Calculated properties

According to r²SCAN+rVV10, Sn-doped monoclinic ZrO2 (P21/c) with 6.25% of cation sites substituted (0% biaxial strain relative to the polar phase's (111) plane, lowest-energy orientation for this phase, one Zr30Sn2O64 SQS cell) (remark: the monoclinic phase is strongly distorted) has a volume per cation site of 35.57 Å³ and a mean in-plane stress (positive if tensile) of 2.6 GPa.

At the r²SCAN+rVV10 level, antipolar orthorhombic (Pbca) ZrO2 with Sc on 12.5% of the cation sites and compensating vacancies on 3.12% of the O sites (clamped to the polar phase's (001) plane at -2% biaxial strain, in its own lowest orientation, one quasi-random Zr28Sc4O62 cell) shows a volume per cation site of 33.37 Å³ and a mean in-plane stress (positive if tensile) of -2.2 GPa.

At the r²SCAN+rVV10 level, HfO2 (polar orthorhombic Pca2₁) doped with Sc on 6.25% of the cation sublattice and charge-balanced by vacancies on 1.56% of O sites (film orientation (111), biaxial strain 0%, one Hf30Sc2O63 SQS, switching path: uniform, via Pbcm, oxygen through the cation planes) shows a volume per cation site (at the transition state) of 32.63 Å³ and a calculated band gap (at the transition state) of 3.8 eV.

At the r²SCAN+rVV10 level, HfO2 (polar orthorhombic Pca2₁) doped with Y on 6.25% of the cation sublattice and charge-balanced by vacancies on 1.56% of O sites (film orientation (111), biaxial strain 0%, one Hf30Y2O63 SQS, switching path: uniform, via Pbcm, oxygen through the cation planes) shows a volume per cation site (at the transition state) of 32.95 Å³ and a calculated band gap (at the transition state) of 3.8 eV.

According to r²SCAN+rVV10, Hf0.5Zr0.5O2 (polar orthorhombic Pca2₁) doped with Ca on 6.25% of the cation sublattice and charge-balanced by vacancies on 3.12% of O sites ((001)-oriented film at +2% epitaxial strain, biaxial, one Hf15Zr15Ca2O62 special quasirandom structure, uniform switching in which polar layers become spacers and vice versa) has a volume per cation site (at the transition state) of 34.90 Å³ and a calculated band gap (at the transition state) of 4.0 eV.

At the r²SCAN+rVV10 level, rock-salt AlN co-doped with 16.7 at.% B and 16.7 at.% Lu (cation basis) (stress-free, Al32B8Lu8N48 SQS supercell, one configuration) shows a volume per cation site of 18.91 Å³.

At the r²SCAN+rVV10 level, Tm:HfO2 in the non-polar Pbcn phase, with Tm on 6.25% of cation sites and compensating V_O on 1.56% of O sites (stress-free, Hf30Tm2O63 SQS supercell, one configuration) shows a volume per cation site of 36.43 Å³.

At the r²SCAN+rVV10 level, layered hexagonal phase of ZnO with a cadmium cation fraction of 8.33%, constrained to stay flat (epitaxially strained to the (0001) plane of the wurtzite phase at 0% biaxial strain, single Zn44Cd4O48 SQS) shows a volume per cation site of 22.09 Å³, a c/a ratio of 1.477 and a mean in-plane stress (positive if tensile) of -17.7 GPa.

At the r²SCAN+rVV10 level, wz-AlN:Sr,Hf with 8.33% Sr and 8.33% Hf as percentages of all cation sites (fully relaxed, one Al40Sr4Hf4N48 SQS, lowest unconstrained polarization switching pathway found for 48 f.u.) shows a volume per cation site (at the transition state) of 23.23 Å³, a c/a ratio (at the transition state) of 1.611 and a calculated band gap (at the transition state) of 2.6 eV.

At the r²SCAN+rVV10 level, polar orthorhombic (Pca21) Hf0.25Zr0.75O2 with Al on 6.25% of the cation sites and compensating vacancies on 1.56% of the O sites (stress-free, one quasi-random Zr23Hf7Al2O63 cell) shows a volume per cation site of 33.42 Å³ and a mean polar displacement of the anions from their fluorite sites of 0.227 Å.

According to r²SCAN+rVV10, Ce-substituted Pbca HfO2 (antipolar orthorhombic), Ce/(all cations) = 12.5% (0% biaxial strain relative to the polar phase's (111) plane, lowest-energy orientation for this phase, one Hf28Ce4O64 SQS cell) has a volume per cation site of 34.04 Å³ and a mean in-plane stress (positive if tensile) of 1.3 GPa.

According to r²SCAN+rVV10, the tetragonal P42/nmc phase of ZrO2 with La (6.25% of cation sites) and Sc (6.25% of cation sites), charge-balanced by vacancies on 3.12% of the O sublattice (stress-free, Zr28La2Sc2O62 SQS supercell, one configuration) (remark: the tetragonal cell is distorted, and is tetragonal only on average) has a volume per cation site of 33.99 Å³.